DFT results

Task: estimate the r2SCAN+rVV10 result for Ca4Bi2S in I4_1/acd.
Answer: E_f -1.40 eV per atom

Q: What does r2SCAN+rVV10 give for K2Ce2NpS6 in C2/m?
A: The E_f is -2.04 eV per atom.